Calculated properties

SrMgPd, thin (100)-oriented layer, approximately 8 Å thick, with Au on the outermost Pd sites; hybrid DFT (HSE06) (remark: doubtful); density of states within about 0.2 eV of the Fermi level: 0.426 states/eV per atom
SnGeTe3 [Ima2], (010) surface plane, t_film = 6.3 Å; DFT (r2SCAN); density of states within about 0.2 eV of the Fermi level: 0.265 states/eV per atom
LaIrSb [P-62m], (10-10) surface, 12.9 Å film; optB88-vdW; density of states within about 0.2 eV of the Fermi level: 0.470 states/eV per atom
HfBiTe [R-3m], two-dimensional (2D) nanosheet, 4 layers thick; optB88-vdW; density of states within about 0.2 eV of the Fermi level: 0.479 states/eV per atom
VZrCN [R-3m]; DFT-LDA; density of states within about 0.2 eV of the Fermi level: 0.494 states/eV per atom
Nb5Mo4Fe [P4/mmm], (110) surface plane, t_film = 9.0 Å; DFT (r2SCAN) (remark: doubtful); density of states within about 0.2 eV of the Fermi level: 0.767 states/eV per atom
Y4CS3 [I4/mmm]; r²SCAN+D3(BJ); density of states within about 0.2 eV of the Fermi level: 0.288 states/eV per atom
TaMoO4 [Cmmm], (100) surface plane, t_film = 10.4 Å; BEEF-vdW; density of states within about 0.2 eV of the Fermi level: 0.471 states/eV per atom
AuSn2Sb [R-3m], (11-20) surface plane, t_film = 6.3 Å; DFT (r2SCAN); density of states within about 0.2 eV of the Fermi level: 0.457 states/eV per atom
Y3ScAg2 [P4/mmm], (110) surface plane, t_film = 5.0 Å; HSE03; density of states within about 0.2 eV of the Fermi level: 0.983 states/eV per atom
MnNi2, thin (001)-oriented layer, ~11 Å slab cut parallel to {100} of the cubic parent structure, with Co occupying the outermost Mn sites; BEEF-vdW (remark: doubtful); density of states within about 0.2 eV of the Fermi level: 1.100 states/eV per atom
TiRuRhZn, thin (110)-oriented layer, approximately 8 Å thick, with Ir on the outermost Rh sites; DFT (r2SCAN); density of states within about 0.2 eV of the Fermi level: 0.580 states/eV per atom
InSn [I41/amd], (110) surface plane, t_film = 5.1 Å; BEEF-vdW; density of states within about 0.2 eV of the Fermi level: 0.535 states/eV per atom
TiNb2C2 [C2/c]; vdW-DF-cx; density of states within about 0.2 eV of the Fermi level: 0.604 states/eV per atom
Sr2Cu3Al6 [P-62m], (10-10) surface plane, t_film = 6.7 Å; r²SCAN+D3(BJ)-ATM (remark: doubtful); density of states within about 0.2 eV of the Fermi level: 0.345 states/eV per atom
YNi4Ga2Al [R-3m]; hybrid DFT (HSE06); density of states within about 0.2 eV of the Fermi level: 0.339 states/eV per atom
NbPd2 [Immm], (010) surface plane, t_film = 11.7 Å; DFT (PBEsol); density of states within about 0.2 eV of the Fermi level: 0.878 states/eV per atom
Co6Ga5Ge [Cmmm], (010) surface plane, t_film = 18.1 Å; DFT (r2SCAN); density of states within about 0.2 eV of the Fermi level: 0.479 states/eV per atom; spin polarisation near the Fermi level: 11.93 %; largest spin moment on one atom: 0.966 μB
CaPtSiGe2 [I4mm]; DFT (PBEsol); density of states within about 0.2 eV of the Fermi level: 0.320 states/eV per atom; shear modulus (Hill average): 32.99 GPa; Young's modulus (Hill average): 89.08 GPa; elastic constant C11: 132.8 GPa; elastic constant C12: 72.41 GPa; elastic constant C13: 84.40 GPa
TaSiTe [P4/nmm], two-dimensional (2D) nanosheet, 2 layers thick; MS-PBEl; density of states within about 0.2 eV of the Fermi level: 0.419 states/eV per atom
Ru [R-3m], (0001) surface plane, t_film = 4.3 Å; hybrid DFT (HSE06); density of states within about 0.2 eV of the Fermi level: 0.820 states/eV per atom
TaRh2 [Cmmm], (010) surface, 6.0 Å film; DFT (PBEsol); density of states within about 0.2 eV of the Fermi level: 0.633 states/eV per atom
Y4AlCl5 [C2/m], (010) surface, 7.5 Å film; DFT (PBEsol); density of states within about 0.2 eV of the Fermi level: 0.577 states/eV per atom
Sr2Sb2Te [I4/mmm]; v2-sregTM (remark: doubtful); density of states within about 0.2 eV of the Fermi level: 0.101 states/eV per atom
HfZrBi [I4mm]; DFT (PBEsol); density of states within about 0.2 eV of the Fermi level: 0.897 states/eV per atom; mean Fermi velocity: 3.007 10⁵ m/s
Ca2Zn3 [Immm], (100) surface, 4.4 Å film; HSEsol (remark: doubtful); density of states within about 0.2 eV of the Fermi level: 0.791 states/eV per atom
Sc3SbSe2 [C2/c], (010) surface, 5.9 Å film; DFT (r2SCAN); density of states within about 0.2 eV of the Fermi level: 0.457 states/eV per atom
Ca4Zn3In [I4/mmm], (100) surface plane, t_film = 7.8 Å; r²SCAN+D3(BJ)-ATM; density of states within about 0.2 eV of the Fermi level: 0.795 states/eV per atom
In8Se [I4/mmm], (110) surface plane, t_film = 16.0 Å; vdW-DF3-opt2; density of states within about 0.2 eV of the Fermi level: 0.409 states/eV per atom
ordered Mg0.2Zn0.8Pt [P4/mmm]; hybrid DFT (HSE06); density of states within about 0.2 eV of the Fermi level: 0.177 states/eV per atom
Sc2FePt, thin (110)-oriented layer, ≈11-Å-thick layer; DFT (PBEsol); density of states within about 0.2 eV of the Fermi level: 0.941 states/eV per atom; spin polarisation near the Fermi level: -50.60 %; largest spin moment on one atom: 2.025 μB
Cu3Sn [P63/mmc], (11-20) surface plane, t_film = 11.0 Å; DFT (r2SCAN); density of states within about 0.2 eV of the Fermi level: 0.364 states/eV per atom